Simulation summary

At the PBEsol+DMFT level, MnPd2Li (Fm-3m) (on the lattice of MnPd2Ga) shows a maximum long-time d-shell magnetic moment in the paramagnetic phase of 4.052 μ_B and a highest instantaneous on-site magnetic moment of the d electrons of 4.125 μ_B.
At the PBEsol+DMFT level, Ba2NbSnO6 (P4/mmm) shows a maximum long-time d-shell magnetic moment in the paramagnetic phase of 0.634 μ_B, a highest instantaneous on-site magnetic moment of the d electrons of 1.511 μ_B and a mass enhancement m*/m of 1.792.
At the PBEsol+DMFT level, Sn2TiSSe5 (P3m1) shows a maximum long-time d-shell magnetic moment in the paramagnetic phase of 0.000 μ_B and a highest instantaneous on-site magnetic moment of the d electrons of 1.425 μ_B.
According to PBEsol+DMFT, IrCuCsCl6 (P312) has a maximum long-time d-shell magnetic moment in the paramagnetic phase of 0.003 μ_B, a highest instantaneous on-site magnetic moment of the d electrons of 0.104 μ_B and a mass enhancement m*/m of 1.000.
At the PBEsol+DMFT level, CuDy2O4 (I4/mmm) shows a maximum long-time d-shell magnetic moment in the paramagnetic phase of 0.232 μ_B, a highest instantaneous on-site magnetic moment of the d electrons of 0.797 μ_B and a mass enhancement m*/m of 2.065.
At the PBEsol+DMFT level, Ru2In3Pb (Fmmm) shows a maximum long-time d-shell magnetic moment in the paramagnetic phase of 0.095 μ_B, a highest instantaneous on-site magnetic moment of the d electrons of 1.457 μ_B and a mass enhancement m*/m of 1.126.
According to PBEsol+DMFT, In2Fe3B2 (Cmmm) has a maximum long-time d-shell magnetic moment in the paramagnetic phase of 1.987 μ_B, a highest instantaneous on-site magnetic moment of the d electrons of 2.365 μ_B and a mass enhancement m*/m of 3.358.
At the PBEsol+DMFT level, R-phase bismuth ferrite (-2% isotropic strain within the (11-20) plane) shows a maximum long-time d-shell magnetic moment in the paramagnetic phase of 4.676 μ_B and a highest instantaneous on-site magnetic moment of the d electrons of 4.705 μ_B.